Crystal	Case	Method	Cd-Te distance (bond to the leaving group) [Å]
second intermediate for oxidative attack of aqueous H$_2$O$_2$ on the Cd-Te bond of the CdTe model cluster Cd(OH)(H$_2$O)$_2$-TeH	3 further explicit waters, etchant at 1 mol/L, multistep oxidation; at this point: with the bond whole and no new group other than water on the metal after the oxidant has split	B3LYP-D4/C-PCM	2.796